Calculated properties

Compound & Case & Functional & Shift of the vacuum level from the unmodified surface (against the potential deep in the slab) [eV] \\
\hline
β-Si3N4(0001) with 6.0 NH2 and 6.0 NH per nm², after adsorbing 4.0 HF per nm² & 1.50 nm² cell & rev-vdW-DF2//r²SCAN+rVV10 & 0.66 \\